DFT results

Calculations on VSi<sub>2</sub>C<sub>3</sub> (space group No. 36) (ordered, space group Cmc21, 33% unlike pairs) with optB86b-vdW (remark: doubtful: it includes the strain energy of another functional's geometry) yield an E<sub>rel</sub> (reference: Cmc21 ordering, 44% unlike pairs) of -52.24 meV per atom.